Calculated properties

[HISS] SiO2 on Si0.75Ge0.25(001) pseudomorphic to Si, Si dangling bond (backed by two Si and one Ge, a centre of the Pb family) near the interface, 0.9 Å into the Si0.75Ge0.25 from interface 1, total charge -1, reaction: Si-H + H in a bond of the channel → bare Si + H2 (remark: one path at one site in one model; the bonds that change differ from those named; the products have a lower arrangement; the same calculation in HSE06 missed its lab check): energy of the final state relative to the neutral dangling bond alone, H2 in the gas and an electron at the conduction edge of Si0.75Ge0.25 = -0.04 eV
[DFT (r2SCAN)] a Si dangling bond (backed by one Ge, one O and one Si) near the interface of HfO2/SiO2 on Si0.75Ge0.25(001) strained to Si, 0.6 Å into the Si0.75Ge0.25 from interface 1, the upper (001) face of Si0.75Ge0.25 against SiO2, total charge -1, reaction: Si-H + H in a bond of the channel → bare Si + H2 (remark: one path at one site in one model; the bonds that change differ from those named; an end point may not be fully relaxed; the path dips below its end; the same calculation in HSE06 missed its lab check): energy of the final state relative to the neutral dangling bond alone, H2 in the gas and an electron at the conduction edge of Si0.75Ge0.25 = 0.02 eV